Simulation summary

Crystal & Space group & Case & Functional & Result \\
\hline
Pt1 Rh1 Ru2 & P4mm, tetragonal & - & DFT (PBEsol) & lowest optical phonon at the zone centre (negative if imaginary) 115.9 cm⁻¹ \\
Ag3PS4 & Pmn21 & I substituting for S (site 2 of 3), 1 in 16 & r2SCAN meta-GGA & net spin moment of the cell 1 μB; largest spin moment on one atom 0.215 μB \\